{"compound": "RuIr3(110) surface", "space_group": "P4/mmm", "system": "slab thickness = 7.6 Å", "method": "LDA", "electronic density of states near the Fermi level (within about 0.2 eV) [states/eV per atom]": 1.461}
{"compound": "Zr4CSb2As(11-20) surface", "space_group": "P-3m1", "system": "slab thickness = 9.0 Å", "method": "HSE06", "calculated band-gap energy [eV]": 0.00}
{"compound": "scandium digermanide(001) surface", "space_group": "Cmcm", "system": "slab thickness = 3.8 Å", "method": "r2SCAN+SOC", "remark": "doubtful: it includes the strain energy of another functional's geometry", "surface energy γ [J/m²]": 0.93}
{"compound": "ZrPd2Cu", "space_group": "I4/mmm", "method": "PET-MAD-S 1.6 (machine-learned potential)", "atomic volume [Å³/atom]": 15.4}
{"compound": "Bi3SbSe6", "space_group": "P2_1/m", "method": "HSE06", "calculated Eg (direct) [eV]": 1.247}
{"compound": "V2Pt9Au", "space_group": "P4/mmm", "system": "neutral Au antisite on the vanadium site, supercell size: 24 atoms", "method": "PBEsol+DMFT", "largest persistent d-electron local moment in the paramagnet [μ_B]": 0.589, "largest instantaneous d-shell magnetic moment [μ_B]": 1.944}
{"compound": "ScMn2Al5", "space_group": "I4/mmm", "method": "WC", "electronic density of states near the Fermi level (within about 0.4 eV) [states/eV per atom]": 0.506, "near-EF spin polarization [%]": -17.60, "largest local spin magnetic moment μ_spin [μ_B]": 2.456}
{"compound": "Y5SbSe4", "space_group": "C2/m", "system": "Br incorporated on the Se sublattice (site 2 of 2), 1 of 20 replaced", "method": "SevenNet-l3i5 (machine-learned potential)", "energy of substitution [eV]": 1.35}
{"compound": "Sc3CoIn3Ge2(10-10) surface", "space_group": "P-62m", "system": "slab thickness = 12.1 Å", "method": "HSE06", "electron work function [eV]": 3.70}
{"compound": "Na4LiI5", "space_group": "Immm", "system": "neutral vacant I site (site 3 of 3), supercell size: 50 atoms", "method": "HSE06", "calculated widest gap in the density of states around EF [eV]": 3.193, "calculated E_LUMO − E_HOMO [eV]": 0.832, "total spin moment ms of the cell [μ_B]": 1, "largest local spin magnetic moment μ_spin [μ_B]": 0.010}
{"compound": "HgNO3I", "space_group": "Pnma", "system": "isolated sheet, number of layers: 1", "method": "PBEsol+D3(BJ)", "E_vac − E_CBM [eV]": 4.12}
{"compound": "LaAuGa2Al4", "space_group": "P4/mmm", "method": "r2SCAN", "a-axis lattice constant [Å]": 4.365, "unit-cell edge length c [Å]": 8.143}
{"compound": "AlB2-type yttrium diboride", "space_group": "P6/mmm", "system": "Sr incorporated on the Y sublattice, 1 of 8 replaced", "method": "r2SCAN+rVV10", "remark": "doubtful: it includes the strain energy of another functional's geometry", "energy of substitution [eV]": 3.02}
{"compound": "Pb4SO7", "space_group": "R3", "method": "PBEsol", "atomic volume [Å³/atom]": 13.8}
{"compound": "As5Te7I", "space_group": "P1", "method": "MS-B86bl", "calculated widest gap in the density of states around EF [eV]": 0.321, "calculated E_LUMO − E_HOMO [eV]": 0.321}
{"compound": "In2B5N7", "space_group": "Cm", "system": "Al substituting for B (site 4 of 5), 1 in 15", "method": "TM", "calculated widest gap in the density of states around EF [eV]": 0.699, "calculated E_LUMO − E_HOMO [eV]": 0.699}
{"compound": "Ag2CrGaO4", "space_group": "C2/m", "system": "neutral vacant Ag site, 32-atom host supercell, chemical potentials taken from the elemental phases", "method": "HSE06", "remark": "doubtful: it includes the strain energy of another functional's geometry", "formation energy [eV]": 1.69}
{"compound": "Hf2Nb16C15", "space_group": "P1", "system": "distant dopant pair", "method": "r2SCAN", "remark": "doubtful: the reference from which the result counts may be unsound", "pair interaction energy (negative = attractive) [eV]": 0.133}
{"compound": "CaY3Si8", "space_group": "P-4m2", "system": "neutral vacant Y site (site 2 of 2), supercell size: 48 atoms", "method": "HSE06", "electronic density of states near the Fermi level (within about 0.4 eV) [states/eV per atom]": 0.291}
{"compound": "hexagonal magnesium diboride", "method": "WC", "electronic density of states near the Fermi level (within about 0.4 eV) [states/eV per atom]": 0.229}
{"compound": "AgSb2Te4", "space_group": "R-3m", "method": "r2SCAN+D3(BJ)", "formation energy per atom [eV atom⁻¹]": -0.11}
{"compound": "Sc4Ga3Ge", "space_group": "Pmm2", "system": "neutral Sc antisite on the Ga site (site 1 of 3), supercell size: 32 atoms", "method": "SOGGA11", "electronic density of states near the Fermi level (within about 0.4 eV) [states/eV per atom]": 0.739}
{"compound": "Ba6PtS5", "space_group": "C2/m", "system": "(010) surface, 6.7 Å film", "method": "rev-vdW-DF2", "E_vac − E_CBM [eV]": 2.88}
{"compound": "SiGeC2", "space_group": "Cm", "method": "PBEsol", "SiC–GeC mixing energy (P63mc endmembers as reference) [meV per atom]": 6.131}